First-principles data

compound	system	method	remark	R/L (w_trench = 8 nm) [Ω/μm]	R/L (w_trench = 10 nm) [Ω/μm]	R/L (w_trench = 15 nm) [Ω/μm]	R/L (w_trench = 20 nm) [Ω/μm]	R/L (w_trench = 50 nm) [Ω/μm]
a polycrystalline fluorite NiSi2 interconnect line with no liner	trench twice as deep as wide, 295 K, diffuse walls, grains as long as the conductor is wide	PBEsol + a Boltzmann-Landauer line model	not checked against measurements; some of the line model's inputs missed their lab checks; the grain boundaries' resistance may not be converged	4980	2650	865	398	38.3